Calculated properties

optB86b-vdW gives zinc-blende SiGe (F4̄3m) (uniaxially strained by +2% along [111]) a calculated Eg (direct) of 1.228 eV.

In the lab, unstrained PbTiO3 (macedonite, tetragonal perovskite, P4mm) shows a density of 7.82 g/cm³. In the lab, unstrained PbTiO3 (tetragonal perovskite, P4mm) shows a = 3.903, c = 4.144 Å (298 K). GGA-PBE gives tetragonal PbTiO3 (P4mm) (-2% biaxial strain in the (110) plane) an a-axis lattice constant of 3.816 angstrom, a lattice parameter c of 4.659 angstrom, a density ρ of 7.420 g/cm^3, an average distance from each atom to its closest neighbor of 1.988 angstrom, a smallest first-neighbour distance of oxygen of 1.750 angstrom and a d_max from O to its first coordination shell of 1.973 angstrom.